Simulation summary

- alpha-cristobalite SiO$_{2}$ (101) surface carrying 4.9 × 10¹⁴ single silanols/cm², band of the rock of CH3 bonded to Si (the 2nd highest in wavenumber of 3 such; one mode per cell) at the reacting site after the step O-H* + SiMe3(OEt) → O-SiMe2(OEt)* + CH4, 1.6 nm² per periodic cell: r2SCAN+rVV10 (remark: such values missed their lab check in r2SCAN+rVV10; the product may have lower forms) band position (harmonic approximation) 732 cm-1, ω$_{harm}$ (D in place of H) 568 cm-1